Calculations on the gas-phase addition of CH3OH to W((CH3)3CN)2(N(CH3)2)2 giving W((CH3)3CNH)((CH3)3CN)(N(CH3)2)2(CH3O) with ωB97M-V//ωB97X-D3(BJ) (remark: not checked against measurements) yield an activation enthalpy at 298 K (from separated reactants, singlet path) of 26.1 kJ/mol.
With DFT (r2SCAN), we obtain for interstitial Ni in rutile SnO2 (P42/mnm) (charge +2, 2 unpaired electrons) an on-site force constant of Ni (softest direction) of 6.9 eV/Å², an on-site force constant of Ni (intermediate direction) of 13.1 eV/Å² and an on-site force constant of Ni (stiffest direction) of 33.4 eV/Å².
With LAK on r²SCAN geometries, we obtain for an H atom (neighbours Zn at 1.73 Å (which has 3 O), In at 1.82 Å (4 O), Zn at 2.16 Å (3 O); nearest O at 2.50 and 2.67 Å) at an O vacancy holding one H (charge -1; as H on metal; the missing O was bonded to 1 In and 3 Zn; nearest metals Zn at 1.7 Å, Zn at 1.9 Å, In at 2.1 Å, Zn at 2.6 Å and Zn at 2.9 Å) in amorphous oxide of In and Zn in the atomic ratio 1:5 (remark: such values missed their lab check, which had only other elements; a learned potential made the glass; it may ionize in a larger cell; metals trap two of the electrons, and in HSE06 such forms are almost never as stable as charge +1) a quadrupole coupling C_Q of ²H of -0.043 MHz and a field-gradient asymmetry η of 0.82.
With DD-r²SCAN, we obtain for a zirconium–oxygen defect pair (Zr_Si–O_i) in alpha-quartz SiO2 (P3_221) (total magnetic moment 1 μB for q = +1 and 0 μB for q = 0) (remark: it has rearranged away from the named sites) a transition level above valence band (+1/0) of 3.33 eV and a transition level below conduction band (+1/0) of 7.25 eV.
Calculations on the etch step Cl(g) → Cl (on the site's own Si), with the surface's P-Si and Si-Cl parted, and Si-Cl formed (the first reaction of Cl• near the Si-Si dimer bond of (*Si)2(*SiCl)SiCl; doped with P; P in place of a subsurface Si, two bonds from the site) on Cl-terminated Si(100)-(2×1), one Cl per dimer atom (surface unit cell of 1.18 nm²) with HSE06-D3(BJ)//r²SCAN+rVV10 (remark: not checked against measurements; without the halogen atom's spin-orbit coupling) yield a reaction energy (from the separated reactants to the product) of -3.14 eV.
Calculations on gaseous Zr(OMe)4(OMe2) (name: (dimethyl ether)tetramethoxozirconium) with G0W0@ωB97X-D3(BJ)//ωB97X-D3(BJ) (remark: not checked against measurements) yield a binding energy of occupied level 7 (counted from the highest, with levels of like energy grouped) of 13.8 eV, a binding energy of occupied level 8 (counted from the highest, with levels of like energy grouped) of 14.3 eV, a binding energy of occupied level 9 (counted from the highest, with levels of like energy grouped) of 14.5 eV, a binding energy of occupied level 10 (counted from the highest, with levels of like energy grouped) of 14.6 eV, a binding energy of occupied level 11 (counted from the highest, with levels of like energy grouped) of 14.8 eV and a binding energy of occupied level 12 (counted from the highest, with levels of like energy grouped) of 14.9 eV.
With HISS, we obtain for interstitial O near the interface of amorphous Al2O3 on amorphous InGaZn4O7 (4.3 Å into the amorphous InGaZn4O7 from interface 1, bonded to 1 Ga + 1 In + 2 Zn at charge 0, bonded to 2 Al + 1 In + 1 Zn at charge -2) (remark: one site in one model; shallow levels aren't counted; includes a wider rearrangement of the stack; the defect moves or rebonds away from this site; its depth differs with its charge) a stable charge with the Fermi level at the VBM of amorphous InGaZn4O7 of 0.00 e and a stable charge with the Fermi level at the CBM of amorphous InGaZn4O7 of -2 e.
Calculations on Mo migration by the vacancy mechanism in Au (Fm-3m) (path: the lowest for long-range travel, on Au's site, paired with a vacancy of Au) with RPBE (remark: the same calculation in PBEsol missed its lab check) yield a migration volume (positive if pressure raises the barrier) of 4.7 Å³, a slope of the migration barrier with tensile biaxial strain in the (111) plane (minimum over orientations) of -29 meV/%, a slope of the migration barrier with tensile biaxial strain in the (111) plane (maximum over orientations) of -12 meV/%, a slope of the migration barrier with tensile strain under uniaxial stress along [100] (minimum over orientations) of -59 meV/% and a slope of the migration barrier with tensile strain under uniaxial stress along [100] (maximum over orientations) of 25 meV/%.